Computed values

## substitutional S on the Mo sublattice at the (211) twin boundary in C11b MoSi2, substitutional at a Mo site 0.8 Å from the GB plane, one solute per 0.85 nm²
DFT (r2SCAN) results
remark: not checked against measurements; the solute relaxes over 1 Å off that site
solute binding energy relative to a substitutional site in bulk MoSi2, negative if bound: -2.40 eV

## Mo-for-Si substitution at the CSL interface of tetragonal MoSi2(110) and TiN(111) (Ti-terminated), substituting on the most compressed Si site, one antisite atom per 0.71 nm², matched at 4:9 surface cells, rotated by 0.1°, TiN strained by 0.9% and 0.6%
DFT (r2SCAN) results
remark: not checked against measurements; an idealized interface, with no sites tried inside the TiN
solute binding energy relative to a substitutional site in bulk MoSi2, negative if bound: -0.98 eV